Computed values

cobalt silver aluminum antimonide Co2Ag2AlSb (P3m1, trigonal) by DFT-PBE -> mean atomic volume 16.6 Å^3/atom
SnSi4Ge5 (I-4m2, tetragonal), -3.6% biaxial strain in the (001) plane, other dimensions held by DFT-PBE -> min. optical phonon freq. at Γ (imag. as negative) 44.24 1/cm
SiGe (I-4m2, tetragonal), +3% uniaxial strain along [110] by WC -> min. optical phonon freq. at Γ (imag. as negative) 80.35 1/cm
Ga3Al3P4As2 (Pmm2, orthorhombic) by DFT-PBEsol -> hole effective mass (harmonic mean over directions) 0.241 m0